Computed values

| Formula | System | Theory | Remark | Result |
|---|---|---|---|---|
| aminated (001) surface of monoclinic HfO2 with 3.8 bridging NH2 and 3.8 bridging OH groups per nm² | C atom (in C8H25N4Sn; bonded to 3 H and N; 1.7 Å above the adsorbate-free surface's top heavy atom; one of 6 alike) of reacted Sn(NMe2)4 (turned into C8H25N4Sn (with H from the slab, on Hf and N)), 0.95 nm⁻² coverage | r2SCAN ΔSCF on r2SCAN+rVV10 geometries | not checked against measurements; the surface is metastable, as it has a lower form; other products may be lower | C 1s core-level shift relative to C bonded to 3 H and N in gas-phase Sn(NMe2)4 -1.34 eV; initial-state contribution to the C 1s core-level shift relative to C bonded to 3 H and N in gas-phase Sn(NMe2)4 -0.06 eV; relaxation contribution to the C 1s BE shift relative to C bonded to 3 H and N in the free Sn(NMe2)4 molecule -1.28 eV |
| α-cristobalite SiO2(101) surface with 2.4 OSi(CH3)3 and 2.4 OH groups per nm² | C atom (in a molecule with no bond to the surface; bonded to H, 2 C and Hf; one of 5 alike) of intact adsorbed HfCp(NMe2)3, 0.61 nm⁻² coverage | PBEsol ΔSCF on r2SCAN+rVV10 geometries | not checked against measurements; one of several forms of this termination | C 1s BE shift from gas-phase CpHf(NMe2)3 (reference atom: C bonded to H, 2 C and Hf) -0.76 eV |